(100) surface of β-ZrF4 with one ZrF4 unit added, reaction Zr(THF)* + 4 F* → ZrF4(THF)(g) at the added Zr atom (originally bonded to 6 F), 1.54 nm² cell | ωB97M-V//r²SCAN+rVV10 (remark: not checked against measurements) | desorption energy of the etch product: 2.55 eV
(001)-oriented CuCl2 surface, reaction Cu(OiPr)* + Cl* → Cu vacancy + CuCl(OiPr)(g) at a top Cu atom (originally bonded to 4 Cl), 1.67 nm² cell | rev-vdW-DF2//r²SCAN+rVV10 (remark: not checked against measurements; a lower magnetic state may exist; its electronic state is in doubt) | desorption energy of the etch product: 2.64 eV
bare MgO(100), reaction Mg(OiPr)2* + 2 H* (on O) → Mg vacancy holding 2 H + Mg(OiPr)2(g) at a top Mg atom (originally bonded to 5 O), 1.41 nm² cell | rev-vdW-DF2//r²SCAN+rVV10 (remark: not checked against measurements; a state may be metastable) | desorption energy of the etch product: 3.74 eV
(111)-oriented SrF2 surface, reaction Sr(NMe2)2* → Sr vacancy + Sr(NMe2)2(g) at a top Sr atom (originally bonded to 7 F), 1.29 nm² cell | HSE06-D3(BJ)//r²SCAN+rVV10 (remark: not checked against measurements) | desorption energy of the etch product: 5.76 eV
amorphous GaF3, reaction Ga(C2H5)2* + F* → Ga vacancy + GaF(C2H5)2(g) at a top Ga atom (originally bonded to 5 F), 1.39 nm² cell | RPBE//r²SCAN+rVV10 (remark: not checked against measurements; a state may be metastable; one site of one small amorphous model) | desorption energy of the etch product: 1.15 eV
HfF4(-111), reaction HfCl2* + 2 F* → Hf vacancy + HfF2Cl2(g) at a top Hf atom (originally bonded to 6 F), 1.78 nm² cell | RPBE//r²SCAN+rVV10 (remark: not checked against measurements) | desorption energy of the etch product: 0.96 eV
amorphous HfOF2, reaction Hf(NH3)2* + 4 F* → Hf vacancy + HfF4(NH3)2(g) at a top Hf atom (originally bonded to 6 F), 1.39 nm² cell | RPBE//r²SCAN+rVV10 (remark: not checked against measurements; a state may be metastable; one site of one small amorphous model) | desorption energy of the etch product: 0.77 eV
amorphous SiO2 bearing 1.4 free OH groups per nm², reaction Si(OiPr)4* + 4 H* (on O) → Si vacancy holding 4 H + Si(OiPr)4(g) at a top Si atom (originally bonded to 4 O), 1.45 nm² cell | HSE06-D3(BJ)//r²SCAN+rVV10 (remark: not checked against measurements; a state may be metastable; another Si also takes a fifth neighbour, which the equation doesn't show; one patch of a glass that a learned potential made; the site is in a strained three-membered ring; the surface is metastable, as it has a lower form) | desorption energy of the etch product: 1.35 eV
HfF4(-111), reaction Hf(OCH3)* + 3 F* → Hf vacancy + HfF3(OCH3)(g) at a top Hf atom (originally bonded to 6 F), 1.78 nm² cell | HSE06-D3(BJ)//r²SCAN+rVV10 (remark: not checked against measurements) | desorption energy of the etch product: 3.12 eV
fluorinated α-Al2O3(0001), with 10.2 F per nm², reaction Al(NH2)3* → Al vacancy + Al(NH2)3(g) at a top Al atom (originally bonded to 3 F and 3 O), in a rebuilt form of the surface, 1.37 nm² cell | HSE06-D3(BJ)//r²SCAN+rVV10 (remark: not checked against measurements; the surface has many rebuilt forms, and lower ones may exist) | desorption energy of the etch product: 6.70 eV
ScF3(100) at its fivefold site, reaction Sc(NMe3)2* + 3 F* → Sc vacancy + ScF3(NMe3)2(g) at a top Sc atom (originally bonded to 5 F), 1.62 nm² cell | ωB97M-V//r²SCAN+rVV10 (remark: not checked against measurements; a state may be metastable; includes a rearrangement of the surface; the vacancy's form may be peculiar to r2SCAN+rVV10) | desorption energy of the etch product: 3.84 eV
fluorinated anatase TiO2(101), with 10.3 F per nm², reaction Ti(HCOO)4* → Ti vacancy + Ti(HCOO)4(g) at a top Ti atom (originally bonded to 4 O and 2 F), 1.16 nm² cell | HSE06-D3(BJ)//r²SCAN+rVV10 (remark: not checked against measurements) | desorption energy of the etch product: 3.86 eV
chlorinated (-111)-oriented slab of monoclinic HfO2 with 9.2 × 10¹⁴ chlorine atoms per cm², reaction Hf(CH3COO)4* → Hf vacancy + Hf(CH3COO)4(g) at a top Hf atom (originally bonded to 4 O and 3 Cl), 1.31 nm² cell | HSE06-D3(BJ)//r²SCAN+rVV10 (remark: not checked against measurements; includes the strain of a crowded layer; may include a rearrangement of the surface) | desorption energy of the etch product: 3.89 eV
fluorine-terminated bixbyite-type In2O3(111) with a F surface density of 3.4 nm⁻², reaction In(OiPr)* + 2 F* → In vacancy + InF2(OiPr)(g) at a top In atom (originally bonded to 3 O and 3 F), 1.78 nm² cell | ωB97M-V//r²SCAN+rVV10 (remark: not checked against measurements) | desorption energy of the etch product: 7.10 eV
(01-12) surface of α-AlF3 at its hexacoordinate site, reaction Al(CF3COO)2* + F* → Al vacancy + AlF(CF3COO)2(g) at a top Al atom (originally bonded to 6 F), 1.92 nm² cell | r²SCAN+rVV10 (remark: not checked against measurements; a state may be metastable) | desorption energy of the etch product: 6.83 eV
adsorbate-free Cu2O(111), reaction CuCl(TMEDA)* + H* (on O) → Cu vacancy holding 1 H + CuCl(TMEDA)(g) (TMEDA = tetramethylethylenediamine) at a top Cu atom (originally bonded to 1 O), 1.24 nm² cell | RPBE//r²SCAN+rVV10 (remark: not checked against measurements; another spin state is close in energy; its electronic state is in doubt) | desorption energy of the etch product: 1.06 eV